DFT results

PtHf<sub>2</sub>Se<sub>3</sub>Te<sub>3</sub>, point defect Br<sub>Se</sub> (site 2 of 3) in a sheet, 1 out of 9 by optB86b-vdW (remark: doubtful: it includes the strain energy of another functional's geometry) -> energy of substitution -0.85 eV
Ag6ZnSn2 [Immm], (110) surface, 8.5 Å film by r2SCAN -> calculated electronic band gap 0.00 eV
Cd<sub>2</sub>Rb<sub>2</sub>OSe<sub>2</sub> [No. 12], point defect V<sub>Cd</sub> (q = 0), 28-atom cell, chemical potentials of the pure elements by GAM (remark: doubtful: it includes the strain energy of another functional's geometry) -> E<sub>form</sub> 2.87 eV
Al<sub>3</sub>Cu<sub>2</sub>PtZr<sub>3</sub> [No. 189] by MACE-MPA-0 (machine-learned potential) (remark: without LO-TO splitting) -> ω<sub>max</sub>(Γ) 298 cm-1
(100)-oriented ordered PbSnS<sub>1.5</sub>Te<sub>0.5</sub> surface [No. 2], slab thickness = 20.7 Å by HISS (remark: doubtful: it includes the strain energy of another functional's geometry) -> surface energy 0.23 J/m²
bct Sn [I4/mmm], (001) surface, 6.7 Å film by PBEsol (remark: doubtful) -> N(E) within ~0.2 eV of E<sub>F</sub> 0.463 states/eV per atom
(11-20)-oriented AuMgP surface [No. 156], slab thickness = 8.2 Å by HSE06 -> calculated lowest direct bandgap 1.002 eV
(001)-oriented Al<sub>8</sub>Rh surface [No. 139], slab thickness = 7.9 Å by r2SCAN -> WF 4.43 eV